First-principles data

r2SCAN+rVV10 predicts that SiMe3(NHSiMe3) adsorbed on amorphous InGaZnO4 with 6.9 OH per nm² (coverage 0.86 per nm², intact) (remark: one small patch, and a learned potential made the glass; the surface is metastable, as it has a lower form) has a surface distortion energy of 0.15 eV, a ΔE_def of the adsorbate of 0.11 eV, an adsorbate-surface interaction energy relative to the deformed fragments of -1.59 eV and a ΔEc,nl on adsorption (nonlocal dispersion term) of -0.62 eV.
r2SCAN+rVV10 gives acetic acid adsorbed on amorphous SiO2 with 4.1 Si-CH3 per nm² (coverage 0.69 per nm², intact) (remark: one small patch, and a learned potential made the glass; at best metastable, as a reacted form is lower in r2SCAN+rVV10) a surface distortion energy of 0.04 eV, a ΔE_def of the adsorbate of 0.01 eV, an adsorbate-surface interaction energy relative to the deformed fragments of -0.64 eV and a ΔEc,nl on adsorption (nonlocal dispersion term) of -0.28 eV.
r2SCAN+rVV10 predicts that SiH₄ on clean α-Al₂O₃(0001) (coverage 0.73 per nm², intact) (remark: at best metastable, as a reacted form is lower in r2SCAN+rVV10) has a surface distortion energy of 0.10 eV, a ΔE_def of the adsorbate of 0.07 eV, an adsorbate-surface interaction energy relative to the deformed fragments of -0.71 eV, a ΔEc,nl on adsorption (nonlocal dispersion term) of -0.17 eV, a change in vibrational zero-point energy (ZPE) due to adsorption of 0.07 eV and a highest harmonic wavenumber of the adsorbate of 2307 cm⁻¹.
r2SCAN+rVV10 gives HNMe2 adsorbed on Mo(110), with half a layer of O in threefold hollows (2×1) (coverage 0.89 per nm², intact) a surface distortion energy of 0.26 eV, a ΔE_def of the adsorbate of 0.05 eV, an adsorbate-surface interaction energy relative to the deformed fragments of -1.73 eV and a ΔEc,nl on adsorption (nonlocal dispersion term) of -0.39 eV.
r2SCAN+rVV10 predicts that EtSH adsorbed on Co(0001), with a full layer of H in fcc hollows (coverage 1.19 per nm², intact) has a surface distortion energy of 0.00 eV, a ΔE_def of the adsorbate of 0.00 eV, an adsorbate-surface interaction energy relative to the deformed fragments of -0.37 eV and a ΔEc,nl on adsorption (nonlocal dispersion term) of -0.27 eV.
r2SCAN+rVV10 predicts that BMe3 adsorbed on β-Si3N4(0001) with 6.0 NH2 and 6.0 NH per nm² (coverage 0.67 per nm², intact) has a surface distortion energy of 0.42 eV, a ΔE_def of the adsorbate of 0.95 eV, an adsorbate-surface interaction energy relative to the deformed fragments of -2.23 eV and a ΔEc,nl on adsorption (nonlocal dispersion term) of -0.33 eV.
r2SCAN+rVV10 predicts that SiH(NMe2)3 adsorbed on Si(100)-(2×1), with one NH2 and one H on each dimer, and every NH2 on the same side of the row (coverage 0.85 per nm², intact) has a surface distortion energy of 0.01 eV, a ΔE_def of the adsorbate of 0.01 eV, an adsorbate-surface interaction energy relative to the deformed fragments of -0.66 eV and a ΔEc,nl on adsorption (nonlocal dispersion term) of -0.47 eV.
r2SCAN+rVV10 gives SiMe2(NMe2)2 adsorbed on bare Cu(111) (coverage 1.14 per nm², intact) a surface distortion energy of 0.20 eV, a ΔE_def of the adsorbate of 0.56 eV, an adsorbate-surface interaction energy relative to the deformed fragments of -1.88 eV and a ΔEc,nl on adsorption (nonlocal dispersion term) of -0.85 eV.